Computed values

With r²SCAN, we obtain for amorphous Zn55Ge30Sn15 oxide (remark: a learned potential made the glass) a zero-frequency dielectric constant of 11.6.